CH2CHCCH adsorbed on the Rh(100) surface / detailed balance with unit sticking on RPBE//rev-vdW-DF2 (remark: the same calculation in rev-vdW-DF2 missed its lab check on binding energies) / log10 of the desorption rate constant in s⁻¹ at 200 °C: -10.0 / log10 of the desorption rate constant in s⁻¹ at 300 °C: -4.9 / log10 of the desorption rate constant in s⁻¹ at 400 °C: -1.4
Co/Au(100) (single adatom) / transition-state theory on RPBE with r2SCAN+rVV10's prefactor (remark: the same calculation in r2SCAN+rVV10 missed its lab check on barriers; the prefactor is assumed, and may be tenfold off; only a scale, as the barrier is under 3 kT) / Γ_ex per path for adatom exchange with a surface atom at 250 °C: 2.7e+11 s⁻¹ / Γ_ex per path for adatom exchange with a surface atom at 400 °C: 5.1e+11 s⁻¹
the gas-phase dissociation SbCl3(PMe3)⁻ → SbCl2(PMe3)⁻ + Cl / ωB97M-V//ωB97X-D3(BJ) (remark: not checked against measurements) / energy of dissociation at 0 K: 2.74 eV
a-Al2O3-coated a-In3GaZn2O8, O atom (bonded to 1 S at 1.61 Å, 1 Al at 1.93 Å and 1 In at 2.35 Å; bonded to the added S; 1.8 Å into the amorphous In3GaZn2O8 from the interface) at an O vacancy with added S (charge +6; 1.1 Å into the amorphous In3GaZn2O8 from the interface) in a stack / HSE06 ΔSCF (remark: atoms' shifts narrowly missed their lab check; one small model of the interface; includes a wider rearrangement of the stack; an unsure alignment; atoms move off their sites; the passivant doesn't stay bonded at the defect) / ΔE_B(O 1s) relative to the same atom in the defect-free system: 4.98 eV